At the harmonic transition-state theory on r2SCAN+rVV10//rev-vdW-DF2 level, the reaction HCOOH* → CHOH* + O* on Mo(110) precovered with 4.5 N(CH3)2 per nm² (1.12 nm² cell) (remark: the same calculation in rev-vdW-DF2 missed its lab check on clean surfaces' barriers; the layer rearranges into a higher form than its reference, and a lower one may exist; any barrier to entering the layer is left out) shows a log10(sr) at 300 °C, with sr the reactive sticking coefficient without blocking by the layer of 0.0.
According to harmonic transition-state theory on RPBE//rev-vdW-DF2, the reaction Ru(PhEt)(chd)* → Ru(chd)* + PhEt* on Ru(10-15) precovered with 5.9 CO per nm² (1.69 nm² cell, PhEt: ethylbenzene, chd: 1,3-cyclohexadiene) (remark: may be too fast, as any rise to the separated fragments isn't counted) has a log10(sr) at 300 °C, with sr the reactive sticking coefficient without blocking by the layer of -11.8.